orthorhombic TaPd2 intermetallic in Immm, (100) surface, d_slab = 5.7 Å by rev-vdW-DF2 => WF 4.54 eV
hexagonal PdZn5 intermetallic in P-62m, (10-10) surface, d_slab = 12.2 Å by HSE06 => WF 3.92 eV
tetragonal TiNb2 intermetallic in I4/mmm, (100) surface, d_slab = 11.4 Å by HSEsol => WF 3.63 eV
cubic V3Ru intermetallic in Fm-3m, (110) surface, d_slab = 10.4 Å by PBEsol => WF 4.72 eV
rock salt tin arsenide(110) surface, d_slab = 16.2 Å by WC => WF 4.59 eV
tetragonal ZrMnGe2 (zirconium manganese germanide) in P4/nmm, (100) surface, d_slab = 11.2 Å by HISS => WF 4.35 eV
LaCoNiP2, (100) film, about 8 Å thick by PBEsol => WF 3.82 eV
hexagonal WNi3 intermetallic in P63/mmc, (0001) surface, d_slab = 6.3 Å by TM => WF 5.17 eV
Mg4PdAu2 in R-3m, (0001) surface, 21.9 Å film by HSE06 => WF 3.45 eV
hexagonal Hf4BiAsP2(11-20) surface in P-6m2, d_slab = 9.3 Å by SG4 => WF 3.91 eV
cubic AuInSn intermetallic in F-43m, (110) surface, d_slab = 4.7 Å by r²SCAN => WF 4.34 eV
simple cubic polonium(311) surface, d_slab = 11.9 Å by HSE06 => WF 4.74 eV
tetragonal Zr2Pd2AlSb (zirconium palladium aluminum antimonide) in I-42d, (110) surface, d_slab = 4.4 Å by WC => WF 3.95 eV
trigonal Sc3Pd2Ni intermetallic in P-3m1, (10-10) surface, d_slab = 7.9 Å by PBEsol => WF 3.36 eV
rhombohedral Zr2S3 (zirconium sulfide) in R-3, (11-20) surface, d_slab = 6.1 Å by r²SCAN+SOC => WF 4.36 eV
tetragonal CoPt4Ni4 intermetallic in I4/mmm, (100) surface, d_slab = 7.9 Å by HISS => WF 4.36 eV